Simulation summary

CaTi4S8 in R-3m; r2SCAN; heat of formation: -1.71 eV atom⁻¹
intermetallic Y2Au6In in P-3m1, No. 164; r2SCAN; heat of formation: -0.63 eV atom⁻¹
Be2BO3Cl in R-3c, No. 167; r2SCAN; heat of formation: -2.60 eV atom⁻¹
intermetallic ZrCoZn11 in C2/m, No. 12; r2SCAN; heat of formation: -0.14 eV atom⁻¹
CsLiThBr6 in P-31c; r²SCAN+rVV10; heat of formation: -1.92 eV atom⁻¹
YSnOS2 in P4/nmm; r²SCAN+rVV10; heat of formation: -1.97 eV atom⁻¹
intermetallic CaNiCu2Ga4 in R-3m, No. 166; r2SCAN; heat of formation: -0.30 eV atom⁻¹
Fr2TcF7 (francium technetium fluoride) in C2/c, No. 15; r2SCAN; heat of formation: -2.69 eV atom⁻¹
intermetallic Ba4Cu in Pm-3m, No. 221; r2SCAN; heat of formation: 0.04 eV atom⁻¹
Sc5Pt9Si7 (scandium platinum silicide) in P-6, No. 174; r2SCAN; heat of formation: -1.19 eV atom⁻¹
Ca2MgV2O8·2H2O in P-1, No. 2; r2SCAN; heat of formation: -2.42 eV atom⁻¹
BaZnGe (barium zinc germanide) in P63/mmc, No. 194; r2SCAN; heat of formation: -0.59 eV atom⁻¹
Na3CoPd3O8 in C2/m; r²SCAN+U; heat of formation: -1.10 eV atom⁻¹
Th2CP in R-3m, No. 166; r2SCAN; heat of formation: -1.08 eV atom⁻¹
BaAs (barium arsenide) in C2/m, No. 12; r²SCAN+rVV10; heat of formation: -1.26 eV atom⁻¹
SrNb2O6 in P63/mcm; r2SCAN; heat of formation: -3.09 eV atom⁻¹
Ba4AsSe2 in Cmcm; r²SCAN+rVV10; heat of formation: -1.79 eV atom⁻¹
Cs3VF6 in P21/c; r²SCAN+U; heat of formation: -3.15 eV atom⁻¹
SrLa3Ir8 in R3m; r2SCAN; heat of formation: -0.67 eV atom⁻¹
intermetallic Sr2LaAu in Amm2, No. 38; r2SCAN; heat of formation: -0.37 eV atom⁻¹
intermetallic Y2Ni4InGa3 in P-4m2, No. 115; r2SCAN; heat of formation: -0.53 eV atom⁻¹
Rb4AuCl3 (rubidium gold chloride) in Cmmm, No. 65; r²SCAN+rVV10; heat of formation: -1.74 eV atom⁻¹
Y2BC in C2/m; r²SCAN+rVV10; heat of formation: -0.54 eV atom⁻¹
Ca3In2Ga9 in Immm; r2SCAN; heat of formation: -0.38 eV atom⁻¹
intermetallic K2CdTl3 in Cm, No. 8; r2SCAN; heat of formation: -0.17 eV atom⁻¹
La6Al7 in R-3m; r2SCAN; heat of formation: -0.42 eV atom⁻¹
C8H10K2N2Zn in C2/c, No. 15; r²SCAN+rVV10; heat of formation: 0.10 eV atom⁻¹
TlSeO4 in R-3, No. 148; r2SCAN; heat of formation: -0.78 eV atom⁻¹
intermetallic MgAl in I41/a, No. 88; r2SCAN; heat of formation: 0.02 eV atom⁻¹
CsOsH2Br8 in P-1; r²SCAN+rVV10; heat of formation: -0.56 eV atom⁻¹
Y4O in Pm-3m; r2SCAN; heat of formation: -1.15 eV atom⁻¹
Mg6RhPd in I4/mmm; r2SCAN; heat of formation: -0.35 eV atom⁻¹